First-principles data

gaseous AlCl2(OPh), name: dichloro(phenoxo)aluminium
functional: PBE0-D3(BJ)//ωB97X-D3(BJ)
remark: not checked against measurements
vertical ionization energy: 8.58 eV
adiabatic ionization energy: 8.21 eV
adiabatic electron affinity: 1.39 eV
anion vertical detachment energy: 2.83 eV

gaseous RuCpMe(CO)2, name: dicarbonyl(cyclopentadienyl)(methyl)ruthenium
functional: PBE0-D3(BJ)//ωB97X-D3(BJ)
remark: not checked against measurements
vertical ionization energy: 8.16 eV
adiabatic ionization energy: 7.76 eV
adiabatic electron affinity: 0.18 eV
anion vertical detachment energy: 1.06 eV

gaseous RuCl(NH2), name: amidochlororuthenium
functional: CCSD(T)//ωB97X-D3(BJ)
remark: not checked against measurements
vertical ionization energy: 8.80 eV
adiabatic ionization energy: 8.46 eV
vertical electron affinity: 1.87 eV
adiabatic electron affinity: 1.95 eV

gaseous Ta(NEt2)2, name: bis(diethylamido)tantalum
functional: B2GP-PLYP-D3(BJ)//ωB97X-D3(BJ)
remark: not checked against measurements
vertical ionization energy: 5.54 eV

gaseous CrO2(OH), name: hydroxodioxochromium
functional: PBE0-D3(BJ)//ωB97X-D3(BJ)
remark: not checked against measurements; the double hybrid and the other functionals disagree
vertical ionization energy: 10.73 eV
adiabatic ionization energy: 10.36 eV
vertical electron affinity: 2.08 eV
adiabatic electron affinity: 2.68 eV

gaseous Rh(OH)2, name: dihydroxorhodium
functional: PBE0-D3(BJ)//ωB97X-D3(BJ)
remark: not checked against measurements
vertical ionization energy: 9.27 eV
vertical electron affinity: 1.66 eV
adiabatic electron affinity: 1.83 eV
anion vertical detachment energy: 2.04 eV

gaseous SnHEt3, name: triethylhydridotin
functional: r2SCAN-D4//ωB97X-D3(BJ)
remark: not checked against measurements
vertical ionization energy: 8.58 eV
adiabatic ionization energy: 7.92 eV

gaseous LuCl2, name: lutetium dichloride
functional: r2SCAN-D4//ωB97X-D3(BJ)
remark: not checked against measurements
vertical ionization energy: 7.15 eV
adiabatic ionization energy: 6.96 eV
vertical electron affinity: 1.38 eV
adiabatic electron affinity: 1.46 eV
anion vertical detachment energy: 1.66 eV